Calculated properties

tetragonal Zn2AlPN4 (space group I-4, tetragonal) by DFT (r2SCAN) -> shear modulus μ 116 GPa, Young's modulus (Y) 293 GPa
rhombohedral Zr13Hg6N8 (space group R-3m, rhombohedral) by DFT (r2SCAN) -> net magnetic moment μ 0.00 Bohr magnetons per atom